According to r²SCAN, a (1 1 1)-oriented orthorhombic GdFe$_2$SiC surface (Cmcm) has a surface energy of 2.03 J/m².

At the r2SCAN, Reuss's bound at 300 K level, scheelite zirconium germanate shows a Reuss bulk modulus at 300 K by r2SCAN of 216.7 GPa. Measurements on it find a bulk modulus of 238 GPa.

At the r²SCAN level, a (1 1 0)-oriented tetragonal Hg$_3$BeSe$_4$ surface (I-42m) shows a surface energy of 0.25 J/m².

According to r²SCAN, a (0 1 1)-oriented orthorhombic LaCo$_3$Si$_2$ surface (Imma) (spin-unpolarized) has a work function of 2.80 eV.

At the G0W0 with spin-orbit coupling level, Rb2Sc2B2TeO10 (P21/c) shows a computed band gap of 5.74 eV.

According to r²SCAN, orthorhombic SmCoGe (Pnma) (remark: 4f moments left out) has a largest atomic moment of 1.46 μB, a magnetisation of 0.00 T, a size of the spin polarisation at Fermi level of 0.00 % and a lead of parallel spins over the best other order of -67 meV per magnetic atom.

At the G₀W₀@r2SCAN level, Mg2ZnSeS2 (Cmc21) (start: r²SCAN) shows a least direct gap by G0W0 from r2SCAN of 4.56 eV and an excess of the least direct gap over the band gap by G0W0 from r2SCAN of 0.00 eV.

According to r2SCAN+rVV10, orthorhombic Sc$_7$Si$_2$Te$_2$ (Imm2) has a volume of 22.0 Å³ per atom.